ωB97M-V/SMD//B3LYP-D4 gives the intermediate in the aqueous cleavage of the Zn-O bond of Zn(OH)(H2O)2-OZn(OH)(H2O)2 (a cluster model of an oxide of In, Ga, Zn or Sn, such as IGZO or ITO) by NH3 (3 further explicit waters, etchant at 1 mol/L, a path on which the metal first binds the new group; at this point: with the bond whole and a new group other than water on the metal) a Zn-O Wiberg bond order (bond to the leaving group) of 0.15, an intrinsic atomic orbital charge on the central Zn of 1.53 e, an intrinsic atomic orbital charge on the leaving O of -1.18 e and a Zn-N Wiberg bond order (new bond) of 0.19.

ωB97M-V/SMD//B3LYP-D4 gives the first intermediate in the aqueous cleavage of the Zn-O bond of Zn(OH)(H2O)2-OSn(OH)3 (a cluster model of an oxide of In, Ga, Zn or Sn, such as IGZO or ITO) by HF with H3O⁺ (3 further explicit waters, etchant at 1 mol/L, its parts already together, a path on which the metal first binds the new group; at this point: with the bond whole and a new group other than water on the metal) a Zn-O Wiberg bond order (bond to the leaving group) of 0.14, an intrinsic atomic orbital charge on the central Zn of 1.58 e, an intrinsic atomic orbital charge on the leaving O of -0.96 e and a Zn-F Wiberg bond order (new bond) of 0.13.

ωB97M-V/SMD//B3LYP-D4 predicts that the first transition state in the aqueous cleavage of the Zn-O bond of Zn(OH)(H2O)2-OZn(OH)(H2O)2 (a cluster model of an oxide of In, Ga, Zn or Sn, such as IGZO or ITO) by H2SO4 (3 further explicit waters, etchant at 1 mol/L, its parts already together, a path on which the metal first binds the new group; at this point: Zn-O forms) has a Zn-O Wiberg bond order (bond to the leaving group) of 0.21, an intrinsic atomic orbital charge on the central Zn of 1.56 e and an intrinsic atomic orbital charge on the leaving O of -1.18 e.

ωB97M-V/SMD//B3LYP-D4 gives the second transition state in the aqueous cleavage of the Zn-O bond of Zn(OH)(H2O)2-OGa(OH)2(H2O) (a cluster model of an oxide of In, Ga, Zn or Sn, such as IGZO or ITO) by HF2⁻ (3 further explicit waters, etchant at 1 mol/L, a path on which the metal first binds the new group; at this point: Zn-F forms) a Zn-O Wiberg bond order (bond to the leaving group) of 0.17, an intrinsic atomic orbital charge on the central Zn of 1.58 e and an intrinsic atomic orbital charge on the leaving O of -0.98 e.

ωB97M-V/SMD//B3LYP-D4 predicts that the intermediate in the aqueous cleavage of the Zn-O bond of Zn(OH)(H2O)2-OSn(OH)3 (a cluster model of an oxide of In, Ga, Zn or Sn, such as IGZO or ITO) by H2O2 (keeping its O-O bond) (3 further explicit waters, etchant at 1 mol/L, a path on which the metal first binds the new group; at this point: with the bond whole and a new group other than water on the metal) has a Zn-O Wiberg bond order (bond to the leaving group) of 0.14, an intrinsic atomic orbital charge on the central Zn of 1.56 e and an intrinsic atomic orbital charge on the leaving O of -1.00 e.

ωB97M-V/SMD//B3LYP-D4 predicts that the second transition state in the aqueous cleavage of the Zn-O bond of Zn(OH)(H2O)2-OSn(OH)3 (a cluster model of an oxide of In, Ga, Zn or Sn, such as IGZO or ITO) by H2O2 (keeping its O-O bond) (3 further explicit waters, etchant at 1 mol/L, a path on which the metal first binds the new group; at this point: 2 Zn-O bonds break) has a Zn-O Wiberg bond order (bond to the leaving group) of 0.03, an intrinsic atomic orbital charge on the central Zn of 1.55 e and an intrinsic atomic orbital charge on the leaving O of -0.91 e.

ωB97M-V/SMD//B3LYP-D4 predicts that the first transition state in the aqueous cleavage of the Zn-O bond of Zn(OH)(H2O)2-OGa(OH)2(H2O) (a cluster model of an oxide of In, Ga, Zn or Sn, such as IGZO or ITO) by H2O2 (keeping its O-O bond) (3 further explicit waters, etchant at 1 mol/L, a path on which the metal first binds the new group; at this point: Zn-O forms and 2 H transfers) has a Zn-O Wiberg bond order (bond to the leaving group) of 0.15, an intrinsic atomic orbital charge on the central Zn of 1.56 e, an intrinsic atomic orbital charge on the leaving O of -0.96 e and a Zn-O Wiberg bond order (forming bond) of 0.10.

ωB97M-V/SMD//B3LYP-D4 predicts that the first transition state in the aqueous cleavage of the Zn-O bond of Zn(OH)(H2O)2-OIn(OH)2(H2O) (a cluster model of an oxide of In, Ga, Zn or Sn, such as IGZO or ITO) by F⁻ (3 further explicit waters, etchant at 1 mol/L, a path on which the metal first binds the new group; at this point: Zn-F forms) has a Zn-O Wiberg bond order (bond to the leaving group) of 0.16, an intrinsic atomic orbital charge on the central Zn of 1.55 e, an intrinsic atomic orbital charge on the leaving O of -1.02 e and a Zn-F Wiberg bond order (forming bond) of 0.05.

ωB97M-V/SMD//B3LYP-D4 gives the first transition state in the aqueous cleavage of the Zn-O bond of Zn(OH)(H2O)2-OSn(OH)3 (a cluster model of an oxide of In, Ga, Zn or Sn, such as IGZO or ITO) by H2O2 (keeping its O-O bond) (3 further explicit waters, etchant at 1 mol/L, a path on which the metal first binds the new group; at this point: Zn-O forms) a Zn-O Wiberg bond order (bond to the leaving group) of 0.15, an intrinsic atomic orbital charge on the central Zn of 1.56 e, an intrinsic atomic orbital charge on the leaving O of -0.98 e and a Zn-O Wiberg bond order (forming bond) of 0.04.

ωB97M-V/SMD//B3LYP-D4 gives the first intermediate in the aqueous cleavage of the Zn-O bond of Zn(OH)(H2O)2-OGa(OH)2(H2O) (a cluster model of an oxide of In, Ga, Zn or Sn, such as IGZO or ITO) by HF2⁻ (3 further explicit waters, etchant at 1 mol/L, a path on which the metal first binds the new group; at this point: with the bond whole and a new group other than water on the metal) a Zn-O Wiberg bond order (bond to the leaving group) of 0.15, an intrinsic atomic orbital charge on the central Zn of 1.58 e, an intrinsic atomic orbital charge on the leaving O of -0.98 e and a Zn-F Wiberg bond order (new bond) of 0.19.

ωB97M-V/SMD//B3LYP-D4 gives the intermediate in the aqueous cleavage of the Zn-O bond of Zn(OH)(H2O)2-OZn(OH)(H2O)2 (a cluster model of an oxide of In, Ga, Zn or Sn, such as IGZO or ITO) by HBr (3 further explicit waters, etchant at 1 mol/L, its parts already together, a path on which the metal first binds the new group; at this point: with the bond whole and a new group other than water on the metal) a Zn-O Wiberg bond order (bond to the leaving group) of 0.15, an intrinsic atomic orbital charge on the central Zn of 1.48 e, an intrinsic atomic orbital charge on the leaving O of -1.11 e and a Zn-Br Wiberg bond order (new bond) of 0.30.

ωB97M-V/SMD//B3LYP-D4 predicts that the intermediate in the aqueous cleavage of the Zn-O bond of Zn(OH)(H2O)2-OGa(OH)2(H2O) (a cluster model of an oxide of In, Ga, Zn or Sn, such as IGZO or ITO) by HF (3 further explicit waters, etchant at 1 mol/L, a path on which the metal first binds the new group; at this point: with the bond whole and a new group other than water on the metal) has a Zn-O Wiberg bond order (bond to the leaving group) of 0.16, an intrinsic atomic orbital charge on the central Zn of 1.59 e, an intrinsic atomic orbital charge on the leaving O of -0.98 e and a Zn-F Wiberg bond order (new bond) of 0.19.

ωB97M-V/SMD//B3LYP-D4 gives the third intermediate in the aqueous cleavage of the Zn-O bond of Zn(OH)(H2O)2-OGa(OH)2(H2O) (a cluster model of an oxide of In, Ga, Zn or Sn, such as IGZO or ITO) by oxalic acid (3 further explicit waters, etchant at 1 mol/L, a path on which the metal first binds the new group; at this point: with the bond whole and a new group other than water on the metal) a Zn-O Wiberg bond order (bond to the leaving group) of 0.12, an intrinsic atomic orbital charge on the central Zn of 1.56 e and an intrinsic atomic orbital charge on the leaving O of -0.92 e.

ωB97M-V/SMD//B3LYP-D4 gives the intermediate in the aqueous cleavage of the Zn-O bond of Zn(OH)(H2O)2-OIn(OH)2(H2O) (a cluster model of an oxide of In, Ga, Zn or Sn, such as IGZO or ITO) by H3PO4 (3 further explicit waters, etchant at 1 mol/L, a path on which the metal first binds the new group; at this point: with the bond whole and a new group other than water on the metal) a Zn-O Wiberg bond order (bond to the leaving group) of 0.17, an intrinsic atomic orbital charge on the central Zn of 1.57 e and an intrinsic atomic orbital charge on the leaving O of -1.03 e.

ωB97M-V/SMD//B3LYP-D4 gives the second transition state in the aqueous cleavage of the Zn-O bond of Zn(OH)(H2O)2-OZn(OH)(H2O)2 (a cluster model of an oxide of In, Ga, Zn or Sn, such as IGZO or ITO) by two HF (3 further explicit waters, etchant at 1 mol/L, its parts already together, a path on which the metal first binds the new group; at this point: H transfer) a Zn-O Wiberg bond order (bond to the leaving group) of 0.16, an intrinsic atomic orbital charge on the central Zn of 1.58 e and an intrinsic atomic orbital charge on the leaving O of -0.99 e.

ωB97M-V/SMD//B3LYP-D4 gives the first transition state in the aqueous cleavage of the Zn-O bond of Zn(OH)(H2O)2-OZn(OH)(H2O)2 (a cluster model of an oxide of In, Ga, Zn or Sn, such as IGZO or ITO) by HCl (3 further explicit waters, etchant at 1 mol/L, its parts already together, a path on which the metal first binds the new group; at this point: Zn-Cl forms and Zn-O breaks) a Zn-O Wiberg bond order (bond to the leaving group) of 0.17, an intrinsic atomic orbital charge on the central Zn of 1.54 e, an intrinsic atomic orbital charge on the leaving O of -1.10 e and a Zn-Cl Wiberg bond order (forming bond) of 0.07.